Simulation summary

r²SCAN run on Cr2MoVN4 (P3m1, No. 156), ε_biax = +2.4% in the (0001) plane, all other strains zero finished: lowest optical phonon at the zone centre (negative if imaginary) = 148.3 cm⁻¹
GGA-PBEsol run on Sr2HfS4 (I4/mmm, No. 139) finished: lowest optical phonon at the zone centre (negative if imaginary) = -62.74 cm⁻¹
r²SCAN run on Ba2SrAl2As4 (C2/m, No. 12) finished: lowest optical phonon at the zone centre (negative if imaginary) = 52.92 cm⁻¹, mean lattice thermal conductivity at 300 K = 2.403 W/(m K), mean lattice thermal conductivity at 300 K with a single isotope of each element = 2.409 W/(m K)
LDA run on rock-salt SnSe (Fm-3m, No. 225), [110] axis strained uniaxially by -1.2% finished: lowest optical phonon at the zone centre (negative if imaginary) = 39.68 cm⁻¹
GGA-PBEsol run on ordered In0.75Al0.25As0.5Sb0.5 (Cmm2, No. 35), [010] axis strained uniaxially by -0.5% finished: lowest optical phonon at the zone centre (negative if imaginary) = 40.10 cm⁻¹
PET-MAD-S 1.6 (machine-learned potential) run on GaB2P3 (P3m1, No. 156) finished: lowest optical phonon at the zone centre (negative if imaginary) = 112.8 cm⁻¹
HSE12s run on Ti2TaAl3 (Pmmm, No. 47) finished: lowest optical phonon at the zone centre (negative if imaginary) = 79.01 cm⁻¹
MACE-MPA-0 (machine-learned potential) run on K2NaBi (P6_3/mmc, No. 194) finished: lowest optical phonon at the zone centre (negative if imaginary) = 30.75 cm⁻¹